alpha′-Ag3In (Pm-3m), Ti substituting for In, 1 in 8
functional: LDA
remark: doubtful: it includes the strain energy of another functional's geometry
substitution energy E_sub: 0.54 eV

AuPt3Ca2Ge4 (P-4m2, no. 115)
functional: r²SCAN
D(E) averaged from about 0.4 eV below to about 0.4 eV above E_F: 0.395 states/eV per atom